Q: What does GGA-PBE give for PdNiIn3 [P3m1]?
A: The volume per atom is 19.7 Å3/atom.

Task: estimate the MACE-MPA-0 (machine-learned potential) result for Cs<sub>2</sub>AuSbI<sub>6</sub> [#123] (remark: without LO-TO splitting).
Answer: highest Γ-point phonon frequency 106 1/cm

Task: estimate the r²SCAN result for Fe<sub>6</sub>Co<sub>6</sub>PtNi [#99] (+0.5% biaxial strain in the (100) plane).
Answer: D(E) averaged from about 0.4 eV below to about 0.4 eV above E<sub>F</sub> 0.546 states/eV per atom, spin polarisation of the electronic states near the Fermi level -51.50 % and largest local magnetic moment (spin contribution) 3.124 μ_B

Task: estimate the GGA-PBE result for Cd2HgS2Se [P3m1] (at 1.5 GPa).
Answer: relative volume variation -2.815 %